DFT results

r²SCAN+D3(BJ)-ATM gives monoclinic Sr2Ca2Zn2BiAs3 (Cm, No. 8) an energy of mixing from SrCaZnAs2 and SrCaZnBi2 in the Cmc21 structure of 12.64 meV/atom.
BEEF-vdW gives orthorhombic SrCaZnBiAs (Cmc21, No. 36) an energy of mixing from SrCaZnAs2 and SrCaZnBi2 in the Cmc21 structure of 3.485 meV/atom.